DFT results

Crystal  Space group  System  Theory  Remark  Result  measured
ZrMo2O8  -  nanosheet, +2% biaxial strain in its plane  LDA  -  strain energy E_s 5.616 meV per atom; mean in-plane stress (σ_xx + σ_yy)/2 (negative in compression) 1.586 N/m  -
PdPtSe2S2  -  nanosheet, +2.25% uniaxial strain along a shortest lattice vector  PET-OMAD-S+D3(BJ) (machine-learned potential)  without LO-TO splitting  top zone-centre optical mode 424 cm^-1  -
ZrSiC2  P63mc, hexagonal  -  r²SCAN  -  elastic tensor component C13 121.0 GPa; elastic tensor component C33 266.1 GPa; elastic tensor component C44 23.17 GPa  -
HfZr2O6  C2, monoclinic  -2.4% uniaxial strain along [100]  PBE  -  strain energy E_s 1.703 meV per atom; stress along the uniaxial loading direction (positive for tension) -0.873 GPa  -
GaAlB2N4  Cm  -1.5% uniaxial strain along [001]  PBEsol  without LO-TO splitting  top zone-centre optical mode 1034 cm^-1  -
BeCl2  P-3m1, trigonal  -  PBEsol+D3(BJ)  -  ΔE relative to Ibam 12.29 meV per atom  -
GaAl2P3  I-4m2, tetragonal  -  r²SCAN  doubtful  electron band mass 0.33 m_0  -
Cr3Hf2ZrN6  Amm2, orthorhombic  at 4 GPa  WC  -  DOS within ~0.4 eV of E_F 0.309 states/eV per atom; spin polarization ratio near the Fermi energy 4.27 %; largest local magnetic moment (spin contribution) 2.620 Bohr magnetons  -
SnSi4C5  I-4m2, tetragonal  at 5 GPa  PBEsol  doubtful  static dielectric constant ε_0 11.1  -
zinc-blende AlP  F-43m  -0.8% biaxial strain in the (110) plane  PBE  -  directionally averaged hole effective mass (harmonic mean) 0.351 m_0; strain energy E_s 1.488 meV per atom; mean in-plane normal stress in the tension-positive convention -1.397 GPa  -
NiGe  P63/mmc  -  PBEsol  -  DOS within ~0.2 eV of E_F 0.475 states/eV per atom; mean carrier speed at the Fermi energy 7.078 10⁵ m/s; Voigt–Reuss–Hill shear modulus 53.47 GPa; polycrystalline Young's modulus (Hill) 144.2 GPa; ΔE relative to Pnma 39.86 meV per atom; Hill-averaged Poisson ratio 0.348  -
tetragonal SrRuO3  I4/mcm, tetragonal  -  PBE  -  magnetization M 0.37 μB per atom  SrRuO3 (Pnma): saturation moment per atom = 0.32 μB